{"compound": "gas-phase ion-pair process e⁻ + Nb(NH2)4 → Nb(NH2)3⁺ + NH2⁻ + e⁻", "method": "CCSD(T)//ωB97X-D3(BJ)", "remark": "not checked against measurements", "thermodynamic threshold energy at 0 K [eV]": 9.00}
{"compound": "gas-phase ion-pair formation e⁻ + Ta(OEt)5 → Ta(OEt)4⁺ + OEt⁻ + e⁻", "method": "B2GP-PLYP-D3(BJ)//ωB97X-D3(BJ)", "remark": "not checked against measurements", "thermodynamic threshold energy at 0 K [eV]": 7.13}
{"compound": "the gas-phase ion-pair formation e⁻ + AlH(NCO) → AlH⁺ + NCO⁻ + e⁻", "method": "B2GP-PLYP-D3(BJ)//ωB97X-D3(BJ)", "remark": "not checked against measurements", "thermodynamic threshold energy at 0 K [eV]": 8.48}
{"compound": "gas-phase dissociative ionization e⁻ + Ga(vinyl)2 → Ga(vinyl) + C2H3⁺ + 2 e⁻", "method": "r²SCAN-D4//ωB97X-D3(BJ)", "remark": "not checked against measurements", "thermodynamic threshold energy at 0 K [eV]": 10.51}
{"compound": "gas-phase ion-pair formation e⁻ + CF3COMe → CH3C(O)CF2⁺ + F⁻ + e⁻", "system": "parent molecule: 1,1,1-trifluoroacetone", "method": "r²SCAN-D4//ωB97X-D3(BJ)", "remark": "not checked against measurements", "thermodynamic threshold energy at 0 K [eV]": 10.29}
{"compound": "the gas-phase dissociative electron attachment e⁻ + Si(OMe)2(OEt) → Si(OMe)(OEt)⁻ + OCH3", "method": "B2GP-PLYP-D3(BJ)//ωB97X-D3(BJ)", "remark": "not checked against measurements", "thermodynamic threshold energy at 0 K [eV]": 3.13}
{"compound": "gas-phase dissociative ionization e⁻ + RhCp(CO)(NMe3) → RhCp(CO)⁺ + NMe3 + 2 e⁻", "method": "B2GP-PLYP-D3(BJ)//ωB97X-D3(BJ)", "remark": "not checked against measurements", "thermodynamic threshold energy at 0 K [eV]": 8.48}
{"compound": "gas-phase dissociative ionization e⁻ + SiCl3(dmae) → SiCl3⁺ + dmae + 2 e⁻", "system": "dmae: 2-dimethylaminoethoxo", "method": "ωB97M-V//ωB97X-D3(BJ)", "remark": "not checked against measurements", "thermodynamic threshold energy at 0 K [eV]": 12.88}
{"compound": "gas-phase dissociative electron attachment e⁻ + TeH(SMe) → Te(SMe) + H⁻", "method": "r²SCAN-D4//ωB97X-D3(BJ)", "remark": "not checked against measurements", "thermodynamic threshold energy at 0 K [eV]": 1.75}
{"compound": "gas-phase DEA pathway of ZrF4(NH3) with ZrF4⁻ as the ionic fragment and NH3 as the neutral fragment", "method": "ωB97M-V//ωB97X-D3(BJ)", "remark": "not checked against measurements", "thermodynamic threshold energy at 0 K [eV]": 0.40}
{"compound": "the gas-phase dissociative electron attachment e⁻ + Mo(O)Et → MoEt + O⁻", "method": "r²SCAN-D4//ωB97X-D3(BJ)", "remark": "not checked against measurements", "thermodynamic threshold energy at 0 K [eV]": 4.67}
{"compound": "the gas-phase ion-pair formation e⁻ + NS → N⁺ + S⁻ + e⁻", "method": "B2GP-PLYP-D3(BJ)//ωB97X-D3(BJ)", "remark": "not checked against measurements", "thermodynamic threshold energy at 0 K [eV]": 17.16}
{"compound": "gas-phase dissociative electron attachment e⁻ + CH2NHMe → NHMe⁻ + CH2", "system": "parent molecule: methylaminomethyl radical", "method": "ωB97M-V//ωB97X-D3(BJ)", "remark": "not checked against measurements", "thermodynamic threshold energy at 0 K [eV]": 3.89}
{"compound": "electron-induced fragmentation of gas-phase CoO into O⁺, a neutral cobalt atom and 2 outgoing electrons", "method": "r²SCAN-D4//ωB97X-D3(BJ)", "remark": "not checked against measurements; the double hybrid and the other functionals disagree", "thermodynamic threshold energy at 0 K [eV]": 18.19}
{"compound": "electron ionization of gaseous B(CF3)Cl2 with neutral loss of BCl2 to leave CF3⁺ and 2 free electrons", "method": "ωB97M-V//ωB97X-D3(BJ)", "remark": "not checked against measurements", "thermodynamic threshold energy at 0 K [eV]": 13.32}
{"compound": "gas-phase dissociative electron attachment e⁻ + TaCpCl4 → TaCpCl3⁻ + Cl", "method": "PBE0-D3(BJ)//ωB97X-D3(BJ)", "remark": "not checked against measurements; a ground state's spin is unsure", "thermodynamic threshold energy at 0 K [eV]": 1.92}